First-principles data

BaCaNH (P6₃mc), -1.2% axial strain in the [0001] direction by hybrid DFT (HSE06) (remark: doubtful: two programs disagree under PBEsol) -> longest Ba bond length in the first coordination shell 2.693 angstrom
BaGe3Te4 (Pm), -0.75% biaxial strain in the (100) plane by DFT (r2SCAN) -> longest Ba bond length in the first coordination shell 3.650 angstrom, out-of-plane strain ε⊥ for the (100) orientation 1.295 %